We ran LDA on the (0001) surface of delta-Al3Ni2 (P-3m1) (14.6 Å film) and found that its near-Fermi-level density of states (DOS, window half-width ≈ 0.2 eV) is 0.253 states/eV per atom.
When a (100)-oriented film of Ga5W2 (approximately 14 Å thick, with Al on the outermost Ga sites) is calculated with r2SCAN+rVV10, the near-Fermi-level density of states (DOS, window half-width ≈ 0.2 eV) is 0.504 states/eV per atom.
When the (11-20) surface of AlB2-type VB2 (#191) (film thickness 4.5 Å) is calculated with LDA, the near-Fermi-level density of states (DOS, window half-width ≈ 0.2 eV) is 0.520 states/eV per atom.
When the (100) surface of orthorhombic IrWO4 (#65) (film thickness 13.1 Å) is calculated with GGA-PBE, the near-Fermi-level density of states (DOS, window half-width ≈ 0.2 eV) is 0.478 states/eV per atom.
We ran GGA-PBEsol on the (11-20) surface of WC-type MoN (P-6m2) (4.3 Å film) and found that its near-Fermi-level density of states (DOS, window half-width ≈ 0.2 eV) is 0.719 states/eV per atom.
When tetragonal Pd4S (#114) is calculated with rev-vdW-DF2, the near-Fermi-level density of states (DOS, window half-width ≈ 0.2 eV) is 0.541 states/eV per atom.
When the (010) surface of orthorhombic MoW3 (#71) (film thickness 4.5 Å) is calculated with r²SCAN, the near-Fermi-level density of states (DOS, window half-width ≈ 0.2 eV) is 0.885 states/eV per atom.
We ran r²SCAN on Ti2NbN3 (Immm) and found that its near-Fermi-level density of states (DOS, window half-width ≈ 0.2 eV) is 0.394 states/eV per atom.
When the (010) surface of orthorhombic TiNiSi (Pnma) (7.3 Å film) is calculated with GGA-PBEsol, the near-Fermi-level density of states (DOS, window half-width ≈ 0.2 eV) is 1.046 states/eV per atom.
We ran GGA-PBE on orthorhombic Ta3CN2 (#38) and found that its near-Fermi-level density of states (DOS, window half-width ≈ 0.2 eV) is 0.221 states/eV per atom.
We ran RPBE on tetragonal Ni2HfSi2 (#139) and found that its near-Fermi-level density of states (DOS, window half-width ≈ 0.2 eV) is 0.527 states/eV per atom.
We ran GGA-PBE on a (10-10)-oriented film of Ti (roughly 10 angstroms thick) and found that its near-Fermi-level density of states (DOS, window half-width ≈ 0.2 eV) is 1.614 states/eV per atom.
When the (111) surface of L12 Ni3Mn (film thickness 4.0 Å) is calculated with GGA-PBEsol, the near-Fermi-level density of states (DOS, window half-width ≈ 0.2 eV) is 1.187 states/eV per atom and the largest on-site spin moment is 3.477 μ_B.
We ran optB88-vdW on the (001) surface of cubic SnRh (#198) (film thickness 7.7 Å) and found that its near-Fermi-level density of states (DOS, window half-width ≈ 0.2 eV) is 0.617 states/eV per atom.
We ran LDA on the (100) surface of monoclinic CoGe (film thickness 5.8 Å) (remark: doubtful: the average over energy may be far from the value at the Fermi level itself, and can even change the other way) and found that its near-Fermi-level density of states (DOS, window half-width ≈ 0.2 eV) is 0.887 states/eV per atom.
When the (010) surface of orthorhombic Ti2TaC3 (#71) (film thickness 4.4 Å) is calculated with GGA-PBE, the near-Fermi-level density of states (DOS, window half-width ≈ 0.2 eV) is 0.387 states/eV per atom.
When the (100) surface of orthorhombic TiZrSi2 (#31) (film thickness 5.6 Å) is calculated with LDA, the near-Fermi-level density of states (DOS, window half-width ≈ 0.2 eV) is 0.551 states/eV per atom.
When TaW2C3 (P-6m2) is calculated with GGA-PBE, the near-Fermi-level density of states (DOS, window half-width ≈ 0.2 eV) is 0.345 states/eV per atom.
When monoclinic Cu2NbTi (#10) is calculated with GGA-PBE, the near-Fermi-level density of states (DOS, window half-width ≈ 0.2 eV) is 0.809 states/eV per atom.
When the (11-20) surface of rhombohedral RhRu (#166) (film thickness 8.0 Å) is calculated with PW91, the near-Fermi-level density of states (DOS, window half-width ≈ 0.2 eV) is 1.448 states/eV per atom.
We ran optB88-vdW on the (100) surface of orthorhombic CrTiO4 (#65) (film thickness 6.4 Å) and found that its near-Fermi-level density of states (DOS, window half-width ≈ 0.2 eV) is 0.405 states/eV per atom, its spin polarization near E_F is 100 % and its largest on-site spin moment is 1.914 μ_B.
We ran LDA on a (0001) film of Fe (about 10 Å thick, with Co for the outermost Fe) (remark: doubtful) and found that its near-Fermi-level density of states (DOS, window half-width ≈ 0.2 eV) is 1.073 states/eV per atom, its spin polarization near E_F is -7.10 % and its largest on-site spin moment is 1.544 μ_B.
When the (11-20) surface of hexagonal PbTaSe2 (#187) (film thickness 3.4 Å) is calculated with PW91 (remark: doubtful), the near-Fermi-level density of states (DOS, window half-width ≈ 0.2 eV) is 0.615 states/eV per atom.
We ran GGA-PBE on the (010) surface of monoclinic NbTi5 (#8) (film thickness 8.5 Å) and found that its near-Fermi-level density of states (DOS, window half-width ≈ 0.2 eV) is 1.440 states/eV per atom.